DFT results

LiZn$_2$CoMn$_2$O$_8$ (space group No. 96)
functional: r2SCAN+U
theoretical minimum direct energy gap: 2.29 eV

AcBiOTeS (space group P4/nmm)
functional: HSE06
theoretical minimum direct energy gap: 0.90 eV